DFT results

With GGA-PBE, we obtain for ZnPbPAs (R3m) (in the unit cell of ZnSnPAs) a mean distance to the closest neighbouring atom of 2.470 Å and an average Pb-site bond length (4 nearest neighbors) of 2.663 Å.